Calculated properties

Substitutional S on the N site (site 2 of 3) in MoCa2N3 in P-1, No. 2 (1 in 18) was studied in DFT-r2SCAN, where its lattice constant a equals 5.889 Å, its unit-cell parameter b equals 6.015 Å, its unit-cell parameter c equals 6.560 Å, its average distance from the impurity site to the 2 nearest atoms equals 2.370 Å and its change in cell volume per atom equals 3.305 %.
Substitutional N on the O site in PtCs3O4 in I4/mmm, No. 139 (1 in 16) was studied in DFT-r2SCAN, where its lattice constant a equals 6.829 Å, its unit-cell parameter c equals 7.796 Å, its average nearest-neighbor distance at the doped site equals 1.725 Å and its change in cell volume per atom equals 0.465 %.